Computed values

As₃GeSi₂ in C2/m, No. 12 by r2SCAN+rVV10 => second-order elastic constant C46 16.5 GPa
CaGeIrO6 in P-31c by r2SCAN => second-order elastic constant C11 268 GPa, second-order elastic constant C12 126 GPa, second-order elastic constant C13 68.4 GPa, second-order elastic constant C33 124 GPa, second-order elastic constant C44 50.6 GPa, second-order elastic constant C15 15.3 GPa
AcAgO₂ in P6₃/mmc, No. 194 by r2SCAN => second-order elastic constant C11 138 GPa, second-order elastic constant C12 60.0 GPa, second-order elastic constant C13 63.7 GPa, second-order elastic constant C33 166 GPa, second-order elastic constant C44 6.7 GPa
Ni₂PdSi in Cmcm, No. 63 by r2SCAN => second-order elastic constant C44 51.5 GPa, second-order elastic constant C55 101 GPa, second-order elastic constant C66 90.9 GPa
half-Heusler AsCoZr by r2SCAN => second-order elastic constant C11 298 GPa, second-order elastic constant C12 95.8 GPa, second-order elastic constant C44 83.0 GPa
Co₂MgSi in P4/mmm, No. 123 by r2SCAN => second-order elastic constant C11 306 GPa, second-order elastic constant C12 84.5 GPa, second-order elastic constant C13 90.1 GPa, second-order elastic constant C33 176 GPa, second-order elastic constant C44 119 GPa, second-order elastic constant C66 105 GPa
Ag2ScInS4 in I-4 by r2SCAN => second-order elastic constant C11 67.7 GPa, second-order elastic constant C12 53.7 GPa, second-order elastic constant C13 54.7 GPa, second-order elastic constant C33 70.3 GPa, second-order elastic constant C44 15.8 GPa, second-order elastic constant C66 17.9 GPa
Mg₂P₄SiSn in I4̄, No. 82 by r2SCAN => second-order elastic constant C16 -1.0 GPa
F₅O₂Pb₂V in P1̄, No. 2 by r2SCAN => second-order elastic constant C24 5.9 GPa, second-order elastic constant C25 -6.1 GPa, second-order elastic constant C26 -2.2 GPa, second-order elastic constant C34 8.0 GPa, second-order elastic constant C35 0.3 GPa, second-order elastic constant C36 -5.7 GPa
Mg8Rh2Cu in C2/m by r2SCAN => second-order elastic constant C44 38.6 GPa, second-order elastic constant C55 10.5 GPa, second-order elastic constant C66 48.6 GPa, second-order elastic constant C15 -19.3 GPa, second-order elastic constant C25 4.3 GPa, second-order elastic constant C35 5.5 GPa
Hf4Mn3Rh in P2/m by r2SCAN => second-order elastic constant C44 68.5 GPa, second-order elastic constant C55 36.8 GPa, second-order elastic constant C66 69.2 GPa, second-order elastic constant C15 21.0 GPa, second-order elastic constant C25 -12.2 GPa, second-order elastic constant C35 16.8 GPa
Ba2Ti11O24 in P1 by r2SCAN => second-order elastic constant C11 190 GPa, second-order elastic constant C12 93.9 GPa, second-order elastic constant C13 75.1 GPa, second-order elastic constant C22 205 GPa, second-order elastic constant C23 92.2 GPa, second-order elastic constant C33 297 GPa
Ba2SnGeN in P21/m by r2SCAN+rVV10 => second-order elastic constant C44 30.4 GPa, second-order elastic constant C55 18.8 GPa, second-order elastic constant C66 19.4 GPa, second-order elastic constant C15 2.3 GPa, second-order elastic constant C25 -1.0 GPa, second-order elastic constant C35 -0.4 GPa
C₆H₂₀FeN₁₄O₈ in P1̄, No. 2 by r2SCAN+rVV10 => second-order elastic constant C45 0.9 GPa, second-order elastic constant C46 -0.7 GPa, second-order elastic constant C56 0.7 GPa
CoAl3 in P63/mmc by r2SCAN => second-order elastic constant C11 263 GPa, second-order elastic constant C12 133 GPa, second-order elastic constant C13 40.6 GPa, second-order elastic constant C33 310 GPa, second-order elastic constant C44 73.4 GPa
Ca3Ga3Al in C2/m by r2SCAN => second-order elastic constant C44 40.5 GPa, second-order elastic constant C55 34.3 GPa, second-order elastic constant C66 35.3 GPa, second-order elastic constant C15 0.0 GPa, second-order elastic constant C25 0.9 GPa, second-order elastic constant C35 0.0 GPa